| formula | case | functional | remark | result |
|---|---|---|---|---|
| bare Mo(110) surface | reaction Ta(NtBu)(NMe2)3 → C10H26N4Ta* + H* (by C-H scission; Ta(NtBu)(NMe2)3 = (tert-butylimido)tris(dimethylamido)tantalum), slab cell with a surface area of 1.12 nm² | r²SCAN+rVV10 | crowded by its periodic images | Bader charge of the reacting C atom at the transition state -0.26 e; Bader charge of the reacting H atom at the transition state -0.11 e |
| C_O substitution in the Mo(110)/amorphous SiO2/Mo(110) sandwich containing 1.8 extra O per nm² | mixed Mo/Si site (2 Mo, 1 Si), 1.4 Å from the electrode's outermost plane at interface 1, 8.9×10¹³ cm⁻² | LAK | one site in one model; includes a wider rearrangement of the stack; only its sign was checked against measurements | electron barrier shift (positive for an increase in effective work function) 0.09 eV |
| pristine W(110) | surface W atom (bonded to 10 W, and to P of the adsorbate; level with the adsorbate-free surface's top heavy atom; one of 2 alike) beside reacted PH3 (split into HP (on W) and 2 × H (on W)), coverage = 0.88/nm2 | RPBE ΔSCF on r²SCAN+rVV10 geometries | its lab check passed, but had no case like this; other products may be lower | Fermi-referenced W 4f7/2 XPS binding energy calibrated to a single measured peak 31.14 eV; ΔBE(W 4f7/2) vs. the substrate peak -0.25 eV |
| regular Al-O bond near the interface of Al2O3 on GaN(0001) | 1.6 Å into the amorphous Al2O3 from interface 1, the Ga face, (0001), of GaN against Al2O3, total charge 0, reaction: among the atoms of Al-O + H2, a step that breaks Ga-O, O-Al and H-H and forms Ga-H and O-H | HISS | one path at one site in one model; not checked against measurements | energy of the initial state with respect to the neutral site plus free H2 0.86 eV; energy of the final state with respect to the neutral site plus free H2 1.23 eV |
| amorphous indium zinc oxide with an atomic In:Zn ratio of 1:3 | H atom (neighbours Zn at 1.64 Å (which has 3 O), Zn at 1.75 Å (3 O); nearest O at 2.64 and 2.97 Å) at an O vacancy holding one H (charge +1; as H on metal; the missing O was bonded to 4 Zn; nearest metals Zn at 1.7 Å, Zn at 2.0 Å, Zn at 2.4 Å, Zn at 2.6 Å and Zn at 3.4 Å) | HSE06 on r²SCAN geometries | such values missed their lab check, which had only other elements; a learned potential made the glass; includes a lasting rearrangement of the glass | electric quadrupole coupling constant C_Q of the ²H nucleus 0.047 MHz; quadrupole asymmetry parameter η 0.73 |
| (0001) surface of LaF3 | reaction La(NMe2)* + F* + HNMe2(g) → La(NMe2)2* + HF(g) at a top La atom (originally bonded to 9 F), A = 1.33 nm² per surface cell | RPBE//r²SCAN+rVV10 | not checked against measurements; a state may be metastable | ligand uptake energy (negative = exothermic) 2.36 eV |
| surface decomposition of CH3C(CH2)C(CH2)CH2* to CH3C(CH)C(CH2)CH2* + H* on the Al termination of RuAl(100) | - | optB88-vdW//rev-vdW-DF2 | the same calculation in rev-vdW-DF2 missed its lab check | activation energy (E_a) relative to the adsorbed reactant state 1.38 eV |
| gaseous FeCp | name: (cyclopentadienyl)iron | PBE0-D3(BJ)//ωB97X-D3(BJ) | a ground state's spin is unsure | vertical IE 6.78 eV; adiabatic IP 6.62 eV |